Calculations on the reaction SiI3* → SiI2* + I* on Ni/Si-terminated NiSi(010) (axes b < a < c) with RPBE//rev-vdW-DF2 (remark: an adsorbate has partly split) yield an E_TS − E_IS, with the adsorbed reactant as initial state of 0.13 eV.

Calculations on an O atom (bonded to 3 Ga; 2.73 Å from the defect) at an O vacancy (charge 0; the missing O was bonded to 3 Ga; nearest metals Ga at 1.6 Å, Ga at 1.7 Å, Ga at 1.8 Å, Ga at 3.2 Å and Ga at 3.4 Å) in amorphous Ga2O3 with HSE06 on r2SCAN geometries (remark: such values missed their lab check; a learned potential made the glass) yield a ¹⁷O NMR quadrupolar coupling parameter C_Q of 5.69 MHz.

With PBE0-D3(BJ) on r2SCAN+rVV10 geometries, we obtain for the reaction Si-O + H2 → Si-H + H-O of one molecule with one Si-O bond in amorphous MgSiO3 (mean over 3 typical bonds) (remark: barely checked against measurements; a learned potential made the glass; probably about 0.2 eV too low, to judge by coupled cluster on molecules; the search is unsure in glasses with a metal; at some sites a higher saddle may lie on the way) a transition state energy E_TS (referenced to the free gas and pristine glass) of 2.43 eV.

Calculations on Ag incorporated on the Ti sublattice in tetragonal strontium titanium trioxide in No. 140 (q = 0, S = 1/2, approximately C1 symmetry) with HSE (remark: this charge is never the stable one; some of the distortion may be the host's own) yield a N↑ − N↓ summed over all Ag atoms of 0.37 electrons, a N↑ − N↓ summed over all O atoms of 0.58 electrons, a N↑ − N↓ summed over all Sr atoms of -0.01 electrons and a N↑ − N↓ summed over all Ti atoms of 0.06 electrons.

Calculations on (Al, W) co-doped monoclinic HfO₂ (P21/c) with 6.25% Al and 3.12% W on the cation sites (no applied stress, one SQS realization with cell contents Hf₂₉Al₂WO₆₄) with r2SCAN+rVV10 yield a density of 9.852 g cm⁻³ and an effective polar optical phonon frequency of 342 cm^-1.

Calculations on the S-Ge pair (S_O–Ge_Si) in α-quartz silicon(IV) oxide in No. 154 (global-minimum configuration found for each charge state) with DD-r2SCAN (remark: the supercell may bias an open shell's anisotropy; not checked against measurements) yield a dE_f/dε_∥ ((001) biaxial strain, tension positive, charge state +1, E_F = E_VBM) of -60 meV/%, a minimum ∂E_form/∂ε over orientations, uniaxial tension along [100] with lateral relaxation, charge state +1, Fermi level at E_v of -60 meV/% and a max ∂E_form/∂ε for [100] uniaxial stress, tension positive, maximum taken over orientations, charge state q = +1, ε_F = VBM of -8 meV/%.

With LAK ΔSCF on r2SCAN geometries, we obtain for a W atom (bonded to 2 O at 2.07 to 2.20 Å and 6 W at 2.52 to 3.19 Å; 2.1 Å from the defect's centre; in the electrode's outer plane that the polarization points away from) at an O vacancy (1.4 Å outside the electrode's outer plane that the polarization points away from) in a stack of orthorhombic-phase Hf₀.₅Zr₀.₅O₂ layer contacted on both sides by W(001), with oxygen added at 6.0 atoms nm⁻² (remark: atoms' shifts narrowly missed their lab check; one small model of the interface; the stack has a lower, rebuilt form; atoms move off their sites; the defect has rebonded away from its first site) a W 4f7/2 BE (vs. E_F, calibrated to one measured line) of 31.39 eV and a ΔE_B(W 4f) relative to the electrode-interior average without the defect of 0.35 eV.

With LAK on r2SCAN geometries, we obtain for an O atom (bonded to 2 In and 1 Ga; 3.63 Å from the defect) at interstitial H (charge +1; as a hydroxyl; nearest metals In at 2.7 Å, In at 2.8 Å, In at 3.0 Å, Ga at 3.2 Å and Ga at 3.3 Å) in reduced-density amorphous InGaZnO₄ (ρ = 5.53 g cm⁻³) (remark: such values missed their lab check; a learned potential made the glass; includes a lasting rearrangement of the glass) a ¹⁷O NMR quadrupolar coupling parameter C_Q of 4.58 MHz.

With HSE, we obtain for Si on Hf's site next to a vacancy of O in monoclinic HfO2 in P21/c (on the O site with 3 Hf neighbours at a mean 2.08 Å, net spin 0 μB at charge -2 and 1 μB at charge -3, in a metastable form at charge -2) (remark: it has rearranged away from the named sites; one charge is never the lowest (negative U); from an extrapolated curve; such values missed their lab check) a ΔE_rel at q = -3, initial geometry q = -2 of 1.53 eV and a Huang–Rhys S of the final charge state -3 after a vertical transition at the geometry of charge state -2 of 43.

With HSE, we obtain for a V_N–O pair near the Al₂O₃/GaN(0001) heterointerface (in the GaN, 1.5 Å away from interface 1 with Al₂O₃, gallium face (0001)) (remark: one site in one model; its depth differs with its charge; not checked against measurements) a binding energy of O relative to a free O atom (positive if bound), charge state -1 before and after binding of 6.82 eV.

With r2SCAN ΔSCF on r2SCAN+rVV10 geometries, we obtain for an N atom (bonded to H and 2 Si, and to In of the surface) of intact adsorbed SiMe3(NHSiMe3) on bare InP(110) surface (adsorbed at a surface density of 0.68 × 10¹⁴ per cm²) (remark: not checked against measurements) a N 1s core-level binding energy shift relative to N bonded to H and 2 Si in SiMe3(NHSiMe3) vapor of 0.40 eV, an initial-state part of the N 1s shift (relative to N bonded to H and 2 Si in gaseous SiMe3(NHSiMe3)) of 2.34 eV and a final-state (screening) part of the N 1s shift (relative to N bonded to H and 2 Si in gaseous SiMe3(NHSiMe3)) of -1.94 eV.

Calculations on Mo migration by the vacancy mechanism in Au in Fm-3m (on Au's site, paired with a vacancy of Au) with r²SCAN (remark: this method missed its lab check on differences between solutes) yield a diffusion activation energy at the equilibrium vacancy concentration of 1.55 eV and an E_a for diffusion at constant c_v of 1.11 eV.